{"formula": "LiHS", "sg": "Ama2, no. 40", "xc": "SevenNet-0 (machine-learned potential)", "ΔE (vs. Pcca phase) [meV/atom]": -2.250}